Calculated properties

| Crystal | Space group | System | Functional | Remark | ω_max(Γ) [1/cm] |
|---|---|---|---|---|---|
| ZnN6 | P21/c | +0.5% biaxial strain in the (100) plane | rVV10 | without LO-TO splitting | 2178 |